Simulation summary

Formula, Symmetry, System, Method, Remark, Surface energy γ [J m-2]
Ti3MoIr2, Cmmm, "(010) surface plane, 13.1 Å thick film", DFT (LDA), doubtful: it includes the strain energy of another functional's geometry, 2.8
MnP-type tungsten phosphide, Pnma, "(110) surface plane, 7.0 Å thick film", DFT-HSE06, doubtful: it includes the strain energy of another functional's geometry, 2.5
antifluorite lithium sulfide, Fm-3m, "(110) surface plane, 10.1 Å thick film", PBEsol+D3(BJ), -, 0.9
hexagonal HoH3O3, -, "(0001) surface plane, 3.5 Å thick film", PBEsol+SOC, -, 0.3
Ti3InS6, R-3, "(11-20) surface plane, 5.8 Å thick film", DFT-HSE06, doubtful: it includes the strain energy of another functional's geometry, 0.4
Nb4Ru5Ir, P-1, "(100) surface plane, 8.9 Å thick film", r²SCAN+SOC, -, 2.5
BiGaSe3, P2_1/m, "(010) surface plane, 3.9 Å thick film", PET-OMAD-S (machine-learned potential), -, 0.2
TiTaSb, I4/mmm, "(001) surface plane, 7.1 Å thick film", DFT-PBEsol, -, 0.9
Fe5Co2Pt2Ni, P4mm, "(110) surface plane, 7.6 Å thick film", DFT-r2SCAN, -, 2.3
MgCdZn2Se4, Cm, "(010) surface plane, 4.1 Å thick film", DFT-r2SCAN, -, 0.3
Mg4YPt2, P4_2/mnm, "(001) surface plane, 8.9 Å thick film", DFT-r2SCAN, -, 1.1
VPt3Zn2, P4/mmm, "(101) surface plane, 10.7 Å thick film", DFT (LDA), doubtful: it includes the strain energy of another functional's geometry, 2.8
Pd2AsTe, P21/c, "(010) surface, 9.7 Å film", PET-MAD-S 1.6 (machine-learned potential), -, 0.6
IrCo2Cu2Al5, C2/m, "(010) surface plane, 6.0 Å thick film", BLYP, doubtful: it includes the strain energy of another functional's geometry, 1.3
V5Ru2, C2/m, "(100) surface plane, 13.9 Å thick film", DFT-PBEsol, -, 3.4
MgCuP, P6_3mc, "(10-10) surface plane, 3.4 Å thick film", DFT-r2SCAN, -, 1.2
SrLaAu3, Cmcm, "(001) surface, 6.9 Å film", DFT-HSE06, doubtful: it includes the strain energy of another functional's geometry, 0.8
Mg2NiSi, P63/mmc, "(11-20) surface, 8.2 Å film", PET-OMat-S (machine-learned potential), -, 1.1
LaCoNiAs2, I-4m2, "(100) surface plane, 4.1 Å thick film", SevenNet-0 (machine-learned potential), -, 0.8
Ba2CaMoO6, C2/m, "(010) surface plane, 5.9 Å thick film", DFT-PBEsol, -, 0.9
IrCo6Ni5, Immm, "(001) surface plane, 5.2 Å thick film", DFT-PBEsol, -, 2.9
Pt3Pd2Cu, P-3m1, "(10-10) surface plane, 4.7 Å thick film", DFT-PBEsol, -, 2.0
AuAg5Zn6, Cmmm, "(010) surface plane, 13.1 Å thick film", DFT-r2SCAN, -, 1.0
SrMg2AuGa, I4mm, "(100) surface, 4.4 Å film", TM, doubtful: it includes the strain energy of another functional's geometry, 1.0